Computed values

Na2Pd3Se4 (space group No. 69) by DFT-r2SCAN (remark: doubtful: the gap is so narrow that the bands may be inverted) → harmonic mean of the directional hole effective masses 1.659 m0
ZnNi2V2O8 (space group No. 64) by r2SCAN+rVV10 → harmonic mean of the directional hole effective masses 1.794 m0, largest atomic spin magnetic moment 1.640 μB, energy of mixing ΔE_mix (reference states: Zn3V2O8 and Ni3V2O8, both in space group Cmce) 1.120 meV atom⁻¹
MgGeTe2 (space group No. 186) by r2SCAN+rVV10 → harmonic mean of the directional hole effective masses 0.400 m0
KRbNa2ZrS3Se (space group No. 8) by vdW-DF3-opt1 (remark: doubtful) → harmonic mean of the directional hole effective masses 3.921 m0
GaBiSSe3 (space group P1) by DFT-PBEsol → harmonic mean of the directional hole effective masses 0.522 m0
LiBSnO4 (space group No. 82) by optPBE-vdW (remark: doubtful) → harmonic mean of the directional hole effective masses 2.801 m0
Sr2Ge4Te5S (space group No. 12) by DFT (LDA) → harmonic mean of the directional hole effective masses 0.138 m0
BaY2O4 (space group No. 227) by DFT-r2SCAN → harmonic mean of the directional hole effective masses 1.432 m0
MgGe2I6 (space group No. 12) by rVV10 (remark: doubtful) → harmonic mean of the directional hole effective masses 0.987 m0
AgScSO5 (space group C2/c) by DFT-r2SCAN → harmonic mean of the directional hole effective masses 3.054 m0
Ca2Zn2S3Se (space group Pm) by DFT-r2SCAN → harmonic mean of the directional hole effective masses 0.608 m0
ScSeF (space group No. 63) by DFT-r2SCAN → harmonic mean of the directional hole effective masses 0.521 m0, Voigt–Reuss–Hill shear modulus 36.45 GPa, VRH-averaged elastic modulus E 93.03 GPa, highest phonon frequency at q = 0 for the cell used in the calculation 526.1 cm⁻¹, Poisson's ratio ν_H in the Hill approximation 0.276, polycrystalline longitudinal sound velocity 5.214 km s⁻¹
Ba2Zn2O2SeTe (space group P3m1) by DFT-PBEsol → harmonic mean of the directional hole effective masses 0.322 m0, Voigt–Reuss–Hill shear modulus 23.92 GPa, VRH-averaged elastic modulus E 62.16 GPa, C11 92.78 GPa, C12 47.79 GPa
Cd2Si2P3As (space group C2) by DFT-PBEsol → harmonic mean of the directional hole effective masses 0.224 m0, Voigt–Reuss–Hill shear modulus 38.21 GPa, VRH-averaged elastic modulus E 98.66 GPa, Poisson's ratio ν_H in the Hill approximation 0.291, polycrystalline longitudinal sound velocity 5.475 km s⁻¹
K2NaLiZn2O4 (space group Cm) by r2SCAN+rVV10 (remark: doubtful) → harmonic mean of the directional hole effective masses 1.337 m0
Na4BaAs2 (space group No. 166) by DFT-PBEsol → harmonic mean of the directional hole effective masses 0.615 m0, Voigt–Reuss–Hill shear modulus 17.62 GPa, VRH-averaged elastic modulus E 43.70 GPa, C11 59.65 GPa, C12 19.48 GPa
SbSAt (space group No. 11) by DFT-r2SCAN → harmonic mean of the directional hole effective masses 1.292 m0
CdZn3O4 (space group No. 215) by WC (remark: doubtful: the gap is so narrow that the bands may be inverted) → harmonic mean of the directional hole effective masses 0.173 m0
AgZn2AlS3O (space group No. 8) by r2SCAN+D4 (remark: doubtful) → harmonic mean of the directional hole effective masses 0.978 m0
ScAs3Se2Te4 (space group No. 160) by r2SCAN+rVV10 → harmonic mean of the directional hole effective masses 0.518 m0
Cs2PbH4 (space group No. 139) by revTPSS → harmonic mean of the directional hole effective masses 0.062 m0
CdHgZn5Se7 (space group No. 160) by DFT-PBEsol (remark: doubtful: the gap is so narrow that the bands may be inverted) → harmonic mean of the directional hole effective masses 0.169 m0
K2AgIrCl6 (space group No. 164) by DFT (LDA) → harmonic mean of the directional hole effective masses 1.914 m0
HgV2O6 (space group No. 12) by MVS (remark: doubtful) → harmonic mean of the directional hole effective masses 2.233 m0
Ca6Sn2O (space group No. 225) by vdW-DF-cx (remark: doubtful: the gap is so narrow that the bands may be inverted) → harmonic mean of the directional hole effective masses 0.377 m0
MgSc2HfO6 (space group No. 146) by DFT-HSE06 (remark: doubtful) → harmonic mean of the directional hole effective masses 1.314 m0
CuAl2Se3Br (space group No. 8) by DFT-r2SCAN (remark: doubtful) → harmonic mean of the directional hole effective masses 1.030 m0
Li4SrSb2 (space group No. 166) by DFT-PBEsol → harmonic mean of the directional hole effective masses 0.288 m0, Voigt–Reuss–Hill shear modulus 26.95 GPa, VRH-averaged elastic modulus E 63.24 GPa, C11 80.08 GPa, C12 13.32 GPa
Mg3HgS2SeTe (space group No. 8) by DFT-PBEsol (remark: doubtful) → harmonic mean of the directional hole effective masses 0.653 m0
Na2CuAsS4 (space group No. 121) by DFT-PBEsol → harmonic mean of the directional hole effective masses 1.712 m0
Ga2InAsS3 (space group No. 8) by DFT-PBEsol (remark: doubtful) → harmonic mean of the directional hole effective masses 0.656 m0
K2RbNbO4 (space group No. 82) by DFT-PBEsol (remark: doubtful) → harmonic mean of the directional hole effective masses 4.011 m0